Calculated properties

NbSn$_3$S$_8$ in P2/m, two-dimensional (2D) nanosheet, 2-layer by DFT (LDA) → E$_{vac}$ − E$_F$ 5.96 eV
V$_2$IrTe$_6$(1 1 0) slab in C2/m, 7.7-Å-thick slab by DFT-PBEsol → E$_{vac}$ − E$_F$ 4.76 eV
Sc$_2$Ni$_3$Zn(10$\bar{1}$0) slab in P6$_3$/mmc, 12.9-Å-thick slab by DFT-r2SCAN → E$_{vac}$ − E$_F$ 3.49 eV
HgAs$_2$(11$\bar{2}$0) slab in P$\bar{3}$m1, 5.5-Å-thick slab by DFT-PBEsol → E$_{vac}$ − E$_F$ 4.32 eV